{"compound": "ThNCl", "space_group": "P4/nmm, tetragonal", "system": "temperature: 300", "method": "r²SCAN", "lattice thermal conductivity along the most conductive direction at 300 K (BTE, r2SCAN) [W m-1 K-1]": 11.06, "r2SCAN phonon thermal conductivity κph in the direction of poorest heat conduction at 300 K [W m-1 K-1]": 1.82, "κL,max/κL,min (r2SCAN, 300 K)": 6.1, "isotropic average of the lattice thermal conductivity tensor at 300 K without isotopic disorder (phonon Boltzmann equation, r2SCAN meta-GGA) [W m-1 K-1]": 8.05, "mean phonon Γ/ω (r2SCAN, 300 K) [%]": 1.7, "coherence fraction κC/(κP + κC) at 300 K from r2SCAN BTE calculations [%]": 2}
{"compound": "LuSF", "space_group": "Pnma, orthorhombic", "system": "temperature: 300", "method": "r²SCAN", "lattice thermal conductivity along the most conductive direction at 300 K (BTE, r2SCAN) [W m-1 K-1]": 5.10, "smallest eigenvalue of the κL tensor at 300 K (r2SCAN-BTE) [W m-1 K-1]": 2.98, "highest-to-lowest directional ratio of lattice thermal conductivity κl at 300 K obtained by solving the BTE with r2SCAN force constants": 1.71, "isotropic average of the lattice thermal conductivity tensor at 300 K without isotopic disorder (phonon Boltzmann equation, r2SCAN meta-GGA) [W m-1 K-1]": 4.12, "mean phonon Γ/ω (r2SCAN, 300 K) [%]": 2.4, "coherence fraction κC/(κP + κC) at 300 K from r2SCAN BTE calculations [%]": 5}
{"compound": "3R-RhCuO2", "system": "temperature: 300", "method": "r²SCAN", "lattice thermal conductivity along the most conductive direction at 300 K (BTE, r2SCAN) [W m-1 K-1]": 77.77, "isotropic average of the lattice thermal conductivity tensor at 300 K without isotopic disorder (phonon Boltzmann equation, r2SCAN meta-GGA) [W m-1 K-1]": 79.56, "four-phonon (4ph) share of scattering among the phonons responsible for heat transport at 300 K from the Peierls–Boltzmann equation in r2SCAN [%]": 20, "κ-weighted median phonon MFP (r2SCAN, BTE, 300 K) [nm]": 99.5}
{"compound": "β-VO5P", "system": "temperature: 300", "method": "r²SCAN", "lattice thermal conductivity along the most conductive direction at 300 K (BTE, r2SCAN) [W m-1 K-1]": 8.07, "isotropic average of the lattice thermal conductivity tensor at 300 K without isotopic disorder (phonon Boltzmann equation, r2SCAN meta-GGA) [W m-1 K-1]": 5.01, "four-phonon (4ph) share of scattering among the phonons responsible for heat transport at 300 K from the Peierls–Boltzmann equation in r2SCAN [%]": 11, "κ-weighted median phonon MFP (r2SCAN, BTE, 300 K) [nm]": 16.7}
{"compound": "BaI2", "space_group": "Fm-3m, cubic", "system": "temperature: 300", "method": "r2SCAN+rVV10", "lattice thermal conductivity along the most conductive direction at 300 K (BTE, r2SCAN) [W m-1 K-1]": 1.24, "smallest eigenvalue of the κL tensor at 300 K (r2SCAN-BTE) [W m-1 K-1]": 1.24, "highest-to-lowest directional ratio of lattice thermal conductivity κl at 300 K obtained by solving the BTE with r2SCAN force constants": 1.00, "isotropic average of the lattice thermal conductivity tensor at 300 K without isotopic disorder (phonon Boltzmann equation, r2SCAN meta-GGA) [W m-1 K-1]": 1.24, "average frequency-normalised phonon linewidth at 300 K (Boltzmann transport, r2SCAN) [%]": 5.0, "coherence fraction κC/(κP + κC) at 300 K from r2SCAN BTE calculations [%]": 8}
{"compound": "Ag2CuRb3P2", "space_group": "C2/m, monoclinic", "system": "temperature: 300", "method": "r²SCAN", "lattice thermal conductivity along the most conductive direction at 300 K (BTE, r2SCAN) [W m-1 K-1]": 0.89, "smallest eigenvalue of the κL tensor at 300 K (r2SCAN-BTE) [W m-1 K-1]": 0.78, "highest-to-lowest directional ratio of lattice thermal conductivity κl at 300 K obtained by solving the BTE with r2SCAN force constants": 1.13, "isotropic average of the lattice thermal conductivity tensor at 300 K without isotopic disorder (phonon Boltzmann equation, r2SCAN meta-GGA) [W m-1 K-1]": 0.85, "mean phonon Γ/ω (r2SCAN, 300 K) [%]": 3.8, "wave-like tunneling fraction of the lattice thermal conductivity at 300 K calculated with r2SCAN [%]": 15}
{"compound": "Pr4O4TeSe", "space_group": "P4/mmm, tetragonal", "system": "temperature: 300", "method": "r²SCAN", "lattice thermal conductivity along the most conductive direction at 300 K (BTE, r2SCAN) [W m-1 K-1]": 6.72, "isotropic average of the lattice thermal conductivity tensor at 300 K without isotopic disorder (phonon Boltzmann equation, r2SCAN meta-GGA) [W m-1 K-1]": 5.12, "four-phonon (4ph) share of scattering among the phonons responsible for heat transport at 300 K from the Peierls–Boltzmann equation in r2SCAN [%]": 13, "κ-weighted median phonon MFP (r2SCAN, BTE, 300 K) [nm]": 7.0}
{"compound": "TiP2S6", "space_group": "Fdd2, orthorhombic", "system": "temperature: 300", "method": "r2SCAN+rVV10", "lattice thermal conductivity along the most conductive direction at 300 K (BTE, r2SCAN) [W m-1 K-1]": 3.74, "minimum over directions of the lattice thermal conductivity (LTC) at 300 K using r²SCAN with a dispersion correction [W m-1 K-1]": 1.53, "κL,max/κL,min (r2SCAN+vdW, 300 K)": 2.4, "isotropic average of the lattice thermal conductivity tensor at 300 K without isotopic disorder (phonon Boltzmann equation, r2SCAN meta-GGA) [W m-1 K-1]": 2.72, "mean relative phonon linewidth at 300 K (dispersion-corrected r2SCAN) [%]": 1.3, "coherence fraction κC/(κP + κC) at 300 K from r2SCAN BTE calculations [%]": 7}
{"compound": "LiCdScF6", "space_group": "P-31c", "system": "temperature: 300", "method": "r²SCAN", "lattice thermal conductivity along the most conductive direction at 300 K (BTE, r2SCAN) [W m-1 K-1]": 3.04, "smallest eigenvalue of the κL tensor at 300 K (r2SCAN-BTE) [W m-1 K-1]": 2.07, "highest-to-lowest directional ratio of lattice thermal conductivity κl at 300 K obtained by solving the BTE with r2SCAN force constants": 1.47, "isotropic average of the lattice thermal conductivity tensor at 300 K without isotopic disorder (phonon Boltzmann equation, r2SCAN meta-GGA) [W m-1 K-1]": 2.40, "mean phonon Γ/ω (r2SCAN, 300 K) [%]": 5.6, "wave-like tunneling fraction of the lattice thermal conductivity at 300 K calculated with r2SCAN [%]": 24}
{"compound": "Li3PS4", "space_group": "Pna21, orthorhombic", "system": "temperature: 300", "method": "r²SCAN", "lattice thermal conductivity along the most conductive direction at 300 K (BTE, r2SCAN) [W m-1 K-1]": 1.42, "isotropic average of the lattice thermal conductivity tensor at 300 K without isotopic disorder (phonon Boltzmann equation, r2SCAN meta-GGA) [W m-1 K-1]": 1.31, "four-phonon (4ph) share of scattering among the phonons responsible for heat transport at 300 K from the Peierls–Boltzmann equation in r2SCAN [%]": 14, "κ-weighted median phonon MFP (r2SCAN, BTE, 300 K) [nm]": 22.7}
{"compound": "C-type Lu2Si2O7", "system": "temperature: 300", "method": "r²SCAN", "lattice thermal conductivity along the most conductive direction at 300 K (BTE, r2SCAN) [W m-1 K-1]": 11.29, "smallest eigenvalue of the κL tensor at 300 K (r2SCAN-BTE) [W m-1 K-1]": 7.11, "highest-to-lowest directional ratio of lattice thermal conductivity κl at 300 K obtained by solving the BTE with r2SCAN force constants": 1.59, "isotropic average of the lattice thermal conductivity tensor at 300 K without isotopic disorder (phonon Boltzmann equation, r2SCAN meta-GGA) [W m-1 K-1]": 9.24, "average frequency-normalised phonon linewidth at 300 K (Boltzmann transport, r2SCAN) [%]": 1.6, "coherence fraction κC/(κP + κC) at 300 K from r2SCAN BTE calculations [%]": 2}
{"compound": "HgGeTeO6", "space_group": "P312", "system": "temperature: 300", "method": "r²SCAN", "lattice thermal conductivity along the most conductive direction at 300 K (BTE, r2SCAN) [W m-1 K-1]": 7.71, "r2SCAN phonon thermal conductivity κph in the direction of poorest heat conduction at 300 K [W m-1 K-1]": 3.39, "κL,max/κL,min (r2SCAN, 300 K)": 2.3, "isotropic average of the lattice thermal conductivity tensor at 300 K without isotopic disorder (phonon Boltzmann equation, r2SCAN meta-GGA) [W m-1 K-1]": 6.37, "average frequency-normalised phonon linewidth at 300 K (Boltzmann transport, r2SCAN) [%]": 1.3, "κ-weighted median phonon MFP (r2SCAN, BTE, 300 K) [nm]": 13.9}